Simulation summary

At the r²SCAN+rVV10 level, polar orthorhombic (Pca21) ZrO2 with Ce on 6.25% of the cation sites (clamped to the polar phase's (111) plane at -3% biaxial strain, in its own lowest orientation, one quasi-random Zr30Ce2O64 cell) shows an effective coordination number of Ce of 6.8, a mean bond length of Ce of 2.249 Å, an effective coordination number of Zr of 6.7, a mean bond length of Zr of 2.126 Å, an effective coordination number of O of 3.4 and a mean bond length of O of 2.131 Å.
According to r²SCAN+rVV10, non-polar orthorhombic (Pbcn) HfO2 with Ce on 12.5% of the cation sites, with the dopants filling adjacent cation planes in turn, normal to the polar phase's c axis (fully relaxed Hf28Ce4O64 supercell) has an effective coordination number of Ce of 5.9, a mean bond length of Ce of 2.242 Å, an effective coordination number of Hf of 5.8, a mean bond length of Hf of 2.084 Å, an effective coordination number of O of 2.9 and a mean bond length of O of 2.097 Å.
At the r²SCAN+rVV10 level, Ce:HfO2 in the non-polar Pbcn phase, 6.25% Ce on cation sites (lattice-matched to the polar phase's (001) plane under -3% biaxial strain, own minimum-energy orientation, cation disorder from a single Hf30Ce2O64 SQS) shows an effective coordination number of Ce of 5.7, a mean bond length of Ce of 2.216 Å, an effective coordination number of Hf of 5.8, a mean bond length of Hf of 2.069 Å, an effective coordination number of O of 2.9 and a mean bond length of O of 2.075 Å.
At the r²SCAN+rVV10 level, tetragonal Hf0.5Zr0.5O2:Ce (P42/nmc, Ce at 6.25% of cations) (lattice-matched to the polar phase's (111) plane under +3% biaxial strain, own minimum-energy orientation, cation disorder from a single Hf15Zr15Ce2O64 SQS) (remark: the tetragonal cell is distorted, and is tetragonal only on average) shows an effective coordination number of Ce of 7.1, a mean bond length of Ce of 2.294 Å, an effective coordination number of Hf of 6.4, a mean bond length of Hf of 2.134 Å, an effective coordination number of Zr of 6.3 and a mean bond length of Zr of 2.144 Å.